Simulation summary

Crystal & Space group & System & Functional & Result \\
\hline
ordered Ni2Ge0.5Sn0.5 & P-6m2 & - & AM05 & electronic density of states near the Fermi level (within about 0.2 eV) 0.630 states/eV per atom \\
Ru3Mo3P2 & Pm & - & revPBE & electronic density of states near the Fermi level (within about 0.2 eV) 0.728 states/eV per atom \\
TiFePt3Ni3 & P-4m2 & on the lattice of CoFePt3Ni3 & GGA-PBE & electronic density of states near the Fermi level (within about 0.2 eV) 0.526 states/eV per atom; spin polarization ratio near the Fermi energy -62.94 %; maximum spin magnetic moment on a single atom 3.197 Bohr magnetons \\
CdPdAl2 & Fm-3m & - & revPBE & electronic density of states near the Fermi level (within about 0.2 eV) 0.582 states/eV per atom; average v_F 7.519 10⁵ m/s \\
half-Heusler TiNiSb & - & at the lattice parameters of NiMnSb & PW91 & electronic density of states near the Fermi level (within about 0.2 eV) 1.093 states/eV per atom; average v_F 2.435 10⁵ m/s; maximum spin magnetic moment on a single atom 0.000 Bohr magnetons \\
L10 ZnNi & - & +3% biaxial strain parallel to (001) & WC & electronic density of states near the Fermi level (within about 0.2 eV) 0.401 states/eV per atom; average v_F 5.895 10⁵ m/s \\
VSe2 & - & two-dimensional (2D) nanosheet & GGA-PBE & electronic density of states near the Fermi level (within about 0.2 eV) 0.477 states/eV per atom; spin polarization ratio near the Fermi energy -9.93 %; average in-plane Young's modulus of the sheet 65.80 N/m; maximum spin magnetic moment on a single atom 0.726 Bohr magnetons \\
CuLiAgS2 & I-4m2 & - & PBEsol+D3(BJ) & electronic density of states near the Fermi level (within about 0.2 eV) 0.550 states/eV per atom \\